Simulation summary

compound & space group & case & functional & remark & result \\
\hline
rhombohedral TiCl$_2$ & R3m & 2D form, 3 layers & r²SCAN+D3(BJ) & - & mean distance to the closest neighbouring atom 2.451 Å; thickness between the outermost atoms 15.64 Å; average spacing between neighboring layers 6.238 Å \\
tetragonal Cs$_2$MgI$_4$ & I4/mmm & - & PBEsol+D3 & doubtful: it includes the strain energy of another functional's geometry & formation enthalpy -1.8 eV/atom \\